DFT results

compound & symmetry & functional & remark & result \\
\hline
Cu2In intermetallic & Cmcm & DFT (PBEsol) & - & density of states within about 0.2 eV of the Fermi level 0.278 states/eV per atom; Drude plasma energy (mean over directions) 7.811 eV; resistivity times mean free path, ρλ (mean over directions) 9.254 10⁻¹⁶ Ω m² \\
cadmium indium gallium telluride (CdInGaTe4) & I-4 & DFT (PBEsol) & - & electron effective mass 0.09 electron masses \\
vanadium nickel carbide (VNiC) & P-62m & SevenNet-l3i5 (machine-learned potential) & doubtful: it relaxed to a cell whose proportions differ from the given one's by over 8% & formation energy -0.11 eV per atom \\
HfSc3Co2 intermetallic & Fmm2 & CHGNet 0.3.0 (machine-learned potential) & - & highest zone-centre vibration of the computed cell 173.3 cm⁻¹; energy of mixing from Sc2Co and Hf2Co in the I4/mcm structure 12.30 meV/atom \\
Sc3BiSbTe & C2/c & PET-OMat-S (machine-learned potential) & - & shear modulus (Hill average) 30.01 GPa; Young's modulus (Hill average) 76.91 GPa; highest zone-centre vibration of the computed cell 205.5 cm⁻¹; energy of mixing from Sc3Sb2Te and Sc3Bi2Te in the Immm structure 0.151 meV/atom; Poisson's ratio (Hill average) 0.281; longitudinal speed of sound in a polycrystal 3.968 km/s \\
magnesium chromium tin oxide (MgCr2SnO6) & R3 & r2SCAN meta-GGA & doubtful & hole mass (harmonic mean over directions) 3.574 m_e \\
BaSrMgB2O6 & Cm & DFT (PBEsol) & without LO-TO splitting & highest zone-center phonon 1237 cm⁻¹ \\
Be4Te3Se & Amm2 & HISS & - & calculated smallest direct gap 3.024 eV \\